compound  symmetry  case  method  result
Ga2MnV3C2  P3m1  -  SevenNet-l3i5 (machine-learned potential)  single-crystal elastic constant C44 57.76 GPa; Voigt-Reuss-Hill Poisson ratio ν_VRH 0.360
Zn7HgSeTe7  Pm  -  HSE06 hybrid DFT  computed largest spacing between adjacent energy levels near the Fermi level 1.442 eV; computed energy of the lowest unoccupied state relative to the highest occupied state 1.442 eV
SnFeNb6  Pm-3  -  r²SCAN-L  near-Fermi-level density of states (DOS, window half-width ≈ 0.4 eV) 1.062 states/eV per atom
FeRhSe2  P-4m2  sheet, 1 layer  r²SCAN+D3(BJ)  near-Fermi-level density of states (DOS, window half-width ≈ 0.2 eV) 0.404 states/eV per atom